Simulation summary

Formula	Space group	System	Method	Result
RuRh2Co3	P3m1	-	DFT (PBEsol)	density of electronic states g(E) within roughly 0.4 eV on either side of the Fermi level 1.196 states/eV per atom; spin polarization ratio near the Fermi energy -15.14 %; largest local magnetic moment (spin contribution) 1.821 μ_B
TiP-type ZrAs	P63/mmc	Si substituting for As (site 2 of 2), 1 in 16	DFT (r2SCAN)	density of electronic states g(E) within roughly 0.4 eV on either side of the Fermi level 0.350 states/eV per atom
Ti2HfCN2	P3m1	neutral B interstitial, 24-atom cell	DFT (PBEsol)	density of electronic states g(E) within roughly 0.4 eV on either side of the Fermi level 0.300 states/eV per atom
MoTe4Ti	P-6m2, No. 187	biaxially strained by +1.5% in the (0001) plane	r²SCAN+rVV10	density of electronic states g(E) within roughly 0.4 eV on either side of the Fermi level 0.294 states/eV per atom
A15 trivanadium silicide	Pm-3n, No. 223	-	DFT (PBEsol)	density of electronic states g(E) within roughly 0.4 eV on either side of the Fermi level 1.252 states/eV per atom
Ba2O6RuTi	Fm-3m, No. 225	tantalum substituting for titanium, substitution level 1/4	DFT (r2SCAN)	density of electronic states g(E) within roughly 0.4 eV on either side of the Fermi level 0.235 states/eV per atom; spin polarization ratio near the Fermi energy -95.55 %; net spin magnetization integrated over the cell 7 μ_B; largest local magnetic moment (spin contribution) 1.020 μ_B
bcc molybdenum	-	gold on a lattice site, substitution level 1/32	DFT (PBE)	density of electronic states g(E) within roughly 0.4 eV on either side of the Fermi level 0.688 states/eV per atom
Fe3Ni5	P2/m, No. 10	-	LDA (VWN)	density of electronic states g(E) within roughly 0.4 eV on either side of the Fermi level 1.183 states/eV per atom; spin polarization ratio near the Fermi energy -32.12 %; largest local magnetic moment (spin contribution) 2.379 μ_B